Computed values

a bilayer of MoSiGeN4 (N-Ge-N-Mo-N-Si-N from the bottom) on MoSiGeN4 (N-Si-N-Mo-N-Ge-N from the bottom) midway between AbBcBbA BaAcAaB and AbBcBbA CbBaBbC stacking (sites lettered from the bottom, anions in capitals) was studied in r2SCAN+rVV10 (remark: not checked against measurements), where its energy relative to AbBcBbA BaAcAaB stacking equals 33.89 meV per unit cell and its interlayer spacing between the facing atomic planes equals 2.944 Å.